formula	space group	functional	result
Sr<sub>2</sub>Pd<sub>4</sub>GeP<sub>3</sub>	P-4m2, tetragonal	DFT (r2SCAN)	formation energy -0.8 eV per atom
RhPt2Cu	Cmmm	DFT (r2SCAN)	mean interband ε2 from 800 to 2500 nm 57
Sr3Pt7Ga2	R-3m	DFT (r2SCAN)	plasma frequency 3.26 eV; rms Fermi velocity 4.71 ×10⁵ m/s; resistivity times mean free path 22.8 ×10⁻¹⁶ Ω m²; lowest plasma frequency 2.79 eV; highest plasma frequency 4.03 eV; resistivity times mean free path along best axis 15.9 ×10⁻¹⁶ Ω m²
Sc<sub>3</sub>Ni<sub>4</sub>As<sub>4</sub>	Pm, monoclinic	DFT (r2SCAN)	states at the Fermi level per eV per atom of its element (Sc 3d) 0.58; states at the Fermi level per eV per atom of its element (Ni 3d) 0.79; states at the Fermi level per eV per atom of its element (As 4s) 0.022; states at the Fermi level per eV per atom of its element (As 4p) 0.40
La<sub>2</sub>CoIr<sub>4</sub>P<sub>3</sub>	P-4m2, tetragonal	DFT (r2SCAN)	magnetisation 0.17 T; spin polarisation at Fermi level -22 %
Ga<sub>4</sub>Sn	I4/mmm, tetragonal	DFT (r2SCAN)	unscreened plasma energy of free electrons 7.86 eV; least unscreened plasma energy over polarisations 6.47 eV; lowest plasmon 13.66 eV; plasmonic quality −ε1/ε2 at 633 nm 1.2; sunlight absorbed by an opaque piece 16 %; daylight through a 10 nm film 9 %
Ca<sub>2</sub>MgPt<sub>2</sub>Sn<sub>3</sub>	Cm, monoclinic	DFT (r2SCAN)	reflectance (450 nm) 52 %; reflectance (550 nm) 50 %; reflectance (633 nm) 53 %; reflectance (650 nm) 54 %
Co<sub>3</sub>O<sub>5</sub>F	P2/m, monoclinic	r2SCAN+U	mean Bader basin volume (Co) 6.8 Å³; mean Bader basin volume (O) 9.8 Å³; mean Bader basin volume (F) 9.6 Å³
wurtz-stannite Cu<sub>2</sub>FeSiS<sub>4</sub>	-	DFT (r2SCAN)	electron effective mass 23.00 electron masses
C<sub>7</sub>H<sub>7</sub>IO<sub>2</sub>	P2<sub>1</sub>, monoclinic	r2SCAN+rVV10	nearest neighbours (C–H) 1.08 Å; nearest neighbours (C–O) 1.21 Å; nearest neighbours (C–C) 1.34 Å; nearest neighbours (C–I) 2.09 Å
Cs2RaNb2O7	C2/m	DFT (r2SCAN)	mean Bader basin volume (Cs) 32.3 Å³; mean Bader basin volume (Ra) 23.4 Å³; mean Bader basin volume (Nb) 9.4 Å³; mean Bader basin volume (O) 13.9 Å³
Cs<sub>2</sub>SrSnCl<sub>6</sub>	Fm-3m, cubic	r2SCAN+rVV10	distance to the next valence band 1.86 eV
K2BaAm2O7	I4/mmm	DFT (r2SCAN)	distance to the next valence band of its spin 0.00 eV
Cu<sub>2</sub>NiSbS<sub>4</sub>	I-42m, tetragonal	DFT (r2SCAN)	formation energy -0.3 eV per atom
BaAuSn<sub>3</sub>	I4mm, tetragonal	DFT (r2SCAN)	interband ε2 (0.5 eV) 41; interband ε2 (0.75 eV) 35; interband ε2 (1 eV) 32; interband ε2 (1.25 eV) 27; interband ε2 (1.5 eV) 28; interband ε2 (2 eV) 23
Ir<sub>3</sub>Pt	P4/mmm, tetragonal	DFT (r2SCAN)	nearest neighbours (Ir–Ir) 2.69 Å; nearest neighbours (Pt–Pt) 2.73 Å
Co3P2	P-4m2	DFT (r2SCAN)	magnetic moment 0.0 μB per atom
Mg<sub>8</sub>IrGa<sub>2</sub>	C2/m, monoclinic	DFT (r2SCAN)	plasma frequency 4.85 eV; rms Fermi velocity 7.58 ×10⁵ m/s; resistivity times mean free path 16.8 ×10⁻¹⁶ Ω m²; lowest plasma frequency 4.46 eV; highest plasma frequency 5.04 eV; resistivity times mean free path along best axis 15.6 ×10⁻¹⁶ Ω m²
K<sub>3</sub>PaGe<sub>2</sub>Te<sub>6</sub>	C2/m, monoclinic	r2SCAN+rVV10	computed least direct gap with spin-orbit coupling 1.05 eV
Na<sub>3</sub>Tc<sub>2</sub>O<sub>6</sub>	C2/m, monoclinic	DFT (r2SCAN)	magnetic moment 0.0 μB per atom
KAgCoCl6	C2	r2SCAN+U+rVV10	electron mass (along a) 10 m_e; electron mass (along b) 12 m_e
Co<sub>8</sub>Rh<sub>2</sub>Pt	C2/m, monoclinic	DFT (r2SCAN)	volume 12 Å³ per atom
TlAg2CeBr6	R3	r2SCAN+U	electrons per atom (filled shells, Tl 6s) 2.0; band centre from the valence band top (filled shells, Tl 6s) -3.94 eV; electrons per atom (filled shells, Tl 6p) 0.8; electrons per atom (filled shells, Ag 4d) 9.9; band centre from the valence band top (filled shells, Ag 4d) -2.30 eV; electrons per atom (filled shells, Ce 5d) 1.6
V2MnFeIr2Al2	P-4m2	DFT (r2SCAN)	field gradient Vzz (V) -0.11 ×10²¹ V/m²; field gradient's asymmetry (V) 0.97; quadrupole coupling size (V) 0.142 MHz; highest NQR line (V) 0.027 MHz; field gradient Vzz (Mn) -0.12 ×10²¹ V/m²; field gradient's asymmetry (Mn) 0.00
Sc<sub>3</sub>Ni<sub>7</sub>B<sub>2</sub>	P6<sub>3</sub>/mmc, hexagonal	DFT (r2SCAN)	nearest neighbours (Ni–B) 2.01 Å; nearest neighbours (Ni–Ni) 2.44 Å; nearest neighbours (Sc–B) 2.82 Å; nearest neighbours (Sc–Ni) 2.83 Å
β-Y<sub>2</sub>NCl<sub>3</sub>	-	r2SCAN + SOC	valence spin splitting 0.00 meV; valence spin splitting coefficient α 0.00 eV Å; conduction spin splitting 0.00 meV; conduction spin splitting coefficient α 0.00 eV Å
ZrCoRuGa	F-43m, cubic	DFT (r2SCAN)	bulk modulus 166 GPa
PbFCl-type SrIF	-	hybrid DFT (HSE06)	computed band gap 5.5 eV
C<sub>9</sub>H<sub>12</sub>CuN<sub>4</sub>O<sub>6</sub>	P-1, triclinic	r2SCAN+rVV10	field gradient Vzz (Cu) -13.1 ×10²¹ V/m²; field gradient's asymmetry (Cu) 0.10; quadrupole coupling size (Cu) 69.5 MHz; highest NQR line (Cu) 34.8 MHz
KLiMg<sub>2</sub>Br<sub>6</sub>	C2/c, monoclinic	r2SCAN+rVV10	nearest neighbours (Mg–Br) 2.47 Å; nearest neighbours (Li–Br) 2.49 Å; nearest neighbours (K–Br) 3.16 Å
C<sub>13</sub>H<sub>15</sub>N<sub>3</sub>O<sub>5</sub>	P-1, triclinic	r2SCAN+rVV10	volume 9 Å³ per atom
AuAsO2	C2	r2SCAN+rVV10	energy above hull 155 meV/atom; cohesive energy 3.95 eV/atom; density 7.34 g/cm³; formation energy with spin-orbit coupling -0.795 eV/atom